compound	symmetry	system	functional	remark	result
NH3 adsorbed on Rh(211) precovered with 5.6 Cl per nm²	-	1.07 nm² cell	rev-vdW-DF2	-	Bader charge on the adsorbate (net) 0.21 e; change in work function due to adsorption -0.36 eV; wavenumber of the stiffest harmonic adsorbate mode 3381 cm⁻¹
substitutional point defect Co_B in an unsupported h-BN monolayer	-	-	r²SCAN+rVV10 + spin-orbit coupling	the conduction band edge is a weakly bound state; such values missed their lab check	(1+/0) level's depth below the conduction band minimum 5.61 eV; (0/1-) level's depth below the conduction band minimum 1.99 eV
bilayer of GaSe-type GaInS2 (S-Ga-In-S from the bottom) on SnSe2 in AbC BaaB stacking	-	bottom-up stacking notation, uppercase anions, strained into a commensurate 1×1 cell	HSE06-D3(BJ) on r²SCAN+rVV10 geometries	not checked against measurements; sensitive to the layer spacing, which this method didn't relax	energy relative to AbC AccA stacking -0.06 meV per unit cell
ferroelectric orthorhombic HfO2	-	magnesium–scandium complex (Mg_Hf–Sc_Hf), lowest formation energy configuration for each q	r2SCAN	not checked against measurements	charge-state -1 relaxation volume, Fermi level pinned to the valence band edge 2.4 Å³; relaxation volume (charge state -1, electron reservoir at the CBM) 0.6 Å³; dE_f/dε_∥ ((001) biaxial strain, tension positive, charge state -1, E_F = E_VBM) 49 meV/%; formation energy change per unit tensile strain under [100] uniaxial stress, q = -1, E_F at the valence band maximum 88 meV/%
Ta2AlC	P63/mmc	Ti on Ta's site	r2SCAN	not checked against measurements	heat of solution of titanium (references: bulk Ti and bulk Ta) -0.75 eV
a 3-atom Ru cluster on α-cristobalite SiO2(101) with 4.9 NH2 per nm²	-	unreacted with the surface	PBEsol	the same calculation in r2SCAN+rVV10 missed its lab check; may include a change of the surface itself; rests on an intact structure that is metastable against reacting with the surface; the surface is metastable, as it has a lower form	energy change on going from the flat-lying to the heaped or upright form 0.91 eV
Si0.5Ge0.5(100)-(2×1), with one H on each dimer atom, after adsorbing 19.6 O per nm²	-	removal of one surface atom as SiO(g), 1.23 nm² cell	r²SCAN+rVV10	not checked against measurements; a rebuilt layer, which a real surface needn't reach; an upper bound; one random arrangement of the alloy	lowest-energy removal cost among the sites examined, any ligands taken off the surface 5.91 eV
Al8SbAs7	F-43m	Te on As's site, an ordered alloy, on the 24g site with 4 Al neighbours at a mean 2.47 Å	r²SCAN with HSE06 band edges + a hydrogenic model with r²SCAN's band mass	this method missed its lab check	(1+/0) level relative to the valence band maximum 1.62 eV; (1+/0) level's depth below the conduction band minimum 0.03 eV
Ni3Si	Pm-3m	interstitial Ir	RPBE on r²SCAN geometries	not checked against measurements; it pushes an atom of Ni off its site	dissolution energy of Ir, referenced to bulk Ir 3.42 eV
(CH3)2NNH2* → N(CH3)2* + NH2* over Mo(110) precovered with acetylacetonate at 2.3 nm⁻²	-	1.75 nm² cell, acac: acetylacetonate	rev-vdW-DF2	this method missed its lab check on clean surfaces' barriers; the layer has a lower arrangement that the search missed; the clean surface's cell may differ in width	change in apparent activation energy relative to the clean surface, both measured from the gas phase 0.69 eV
4H-SiC	P63mc	vanadium (V, which isn't a vacancy) on Si's site next to a vacancy of Si, in its lowest form at each charge	DD-r²SCAN	the spin is unsure; not checked against measurements	lowest eigenvalue of the elastic dipole tensor in charge state -1, with the Fermi level at the VBM (positive for lattice expansion) 3.1 eV; elastic dipole tensor, middle principal component, q = -1, E_F at VBM, positive if the defect expands the lattice 7.8 eV; elastic dipole tensor, max. principal value (q = -1, E_F at VBM, > 0 for expansion) 9.1 eV
gaseous TaF5(NHMe2)	-	name: (dimethylamine)pentafluorotantalum	binary-encounter-Bethe (BEB) theory on G0W0 levels//ωB97X-D3(BJ)	not checked against measurements	σ_ion (total, electron impact, 200 eV) 15.4 Å²; σ_ion (total, electron impact, 500 eV) 9.84 Å²; σ_ion (total, electron impact, 1000 eV) 6.18 Å²
non-crystalline In2O3	-	In atom (bonded to 6 O; 3.94 Å from the defect) at interstitial H (charge +1; as a hydroxyl; nearest metals In at 2.7 Å, In at 2.7 Å, In at 2.7 Å, In at 3.2 Å and In at 3.8 Å)	r2SCAN	such values missed their lab check, which had only other elements; a learned potential made the glass; the structure isn't a minimum in HSE06	¹¹⁵In quadrupole coupling C_Q (eQV_zz/h) 185 MHz; quadrupolar asymmetry parameter η_Q 0.59
V-doped 2H-WSe2 (P63/mmc, 12.5% of W sites substituted, 2.0×10²¹ cm⁻³)	-	non-SOC calculation, bulk layered phase, ordered array of charge-neutral dopants, undoped lattice constants from r2SCAN+rVV10	TASK on r²SCAN+rVV10 geometries	the same calculation in HSE06 missed its lab check; the sampled k-points may miss some valleys	m*_h,opt of the undoped host at matched carrier density with jellium compensation 0.873 m_e; unscreened plasma energy E_p of the host crystal with the same hole density compensated by jellium instead of dopant ions 1.78 eV
C	Fd-3m, no. 227	aluminum–magnesium complex (Al_C–Mg_C), lowest formation energy configuration for each q	DD-r²SCAN	-	(0/1-) level relative to the valence band maximum 1.61 eV; pressure coefficient of ε(0/-1) − E_V 1 meV/GPa; pressure coefficient of E_C − ε(0/-1) 4 meV/GPa
interstitial F in amorphous In-Ga-Zn oxide (In:Ga:Zn = 2:3:1)	-	charge -1, as a fluoride ion, with F bonded to Ga at 1.96 Å, Zn at 2.04 Å	r2SCAN	a learned potential made the glass	ω_max of the defect (harmonic, host fixed) 414 cm⁻¹; AIM charge q(F) of that atom -0.80 e
Al3Sc	Pm-3m	free-standing 2.15 nm diameter [111] nanowire, 151 atoms per repeat, as Al113Sc38	r2SCAN	-	broken-bond fraction of the ideal bulk-truncated structure (bulk bonds ≤ 3.47 Å) 13 %; proportion of under-coordinated atoms in the unrelaxed, as-cut geometry 44 %
Al(N(CH3)2)(iPr-amd) adsorbed on Al/Cu-terminated θ-CuAl2(101)	-	iPr-amd: N,N'-diisopropylacetamidinate	rev-vdW-DF2	this method missed its lab check	formation energy ΔE_f with respect to solid aluminum and gaseous CH4, NH3 and H2 5.36 eV
Si(100)-(2×1):H (one H per dimer atom)	-	reaction Si-H* + Si(NMe2)4 → Si-Si(NMe2)3* + HNMe2 (ligand exchange on a hydrogen-ended surface), periodic cell with a 1.18 nm² cross section	r²SCAN+rVV10	-	length of the new Si-Si bond in the product 2.38 Å
Mn-substituted SiGe (F-43m, Ge-site dopant fraction 6.25%, dopant concentration 1.5×10²¹ cm⁻³)	-	ordered alloy supercell, periodic charge-neutral doping, pristine r2SCAN lattice constants, SOC not included	HSE06 on r²SCAN geometries	not checked against measurements; unreliable, as the coarse k-mesh may polarize the carriers falsely; its carriers are neither clearly free nor bound	supercell magnetic moment per dopant atom 3 μ_B; Mn magnetic moment 3.86 μ_B; spin moment on the atoms adjacent to Mn -0.43 μ_B
Ti-for-Si substitution at the Σ5 (210)[001] STGB of fluorite NiSi2	-	solute on the Si site 0.8 Å away from the interface plane, boundary area of 1.30 nm² per solute atom	r2SCAN	not checked against measurements; the solute relaxes over 1 Å off that site	energy change on moving the solute from a substitutional site in bulk NiSi2 to the segregation site -0.51 eV
amorphous In-Ga-Zn oxide (In:Ga:Zn = 3:1:1)	-	O atom (bonded to 3 In and 1 Ga; 2.87 Å from the defect) at an O vacancy (charge +2; the missing O was bonded to 3 In; nearest metals In at 2.2 Å, In at 2.5 Å, In at 3.1 Å, Ga at 3.5 Å and In at 3.5 Å)	r2SCAN	such values missed their lab check; a learned potential made the glass	¹⁷O NMR quadrupolar coupling parameter C_Q -3.16 MHz; quadrupolar asymmetry parameter η_Q 0.11
orthorhombic Pca2_1 ZrO2:Mg (3.12% of cation sites) with compensating vacancies on 1.56% and additional uncompensated vacancies on 3.12% of the O sites	-	zero external stress, single Zr31MgO61 SQS cell, concerted ferroelectric switching by O migration across the cation layers via Pbcm	r²SCAN+rVV10	-	average anion displacement relative to the cations 0.730 Å; average effective charge carried by an anion during switching -1.99 e
interstitial H near the interface of HfO2 on In-terminated InAs(001)	-	7.1 Å into the InAs from interface 2, the lower cation-terminated (001) face of InAs against HfO2, bonded to 1 As at charge +1, bonded to 1 In at charge -1	HSE06	one site in one model	total spin magnetization in charge state 0 1 μ_B; d(H–As), shortest bond of the H atom, q = 0 1.561 Å; IAO-based partial atomic charge on H at total charge 0 -0.02 e; Hirshfeld spin moment of the In atom carrying the most spin, charge state 0 0.31 μ_B